Simulation summary

According to r2SCAN, Cu on the Ni site at the Σ11 (113)[11̄0] symmetric tilt grain boundary in fluorite NiSi₂ (Ni substitutional site, 1.9 Å off the boundary plane, 1 solute/0.72 nm²) (remark: not checked against measurements) has a segregation energy from a substitutional site in bulk NiSi2 (negative if bound) of -0.54 eV.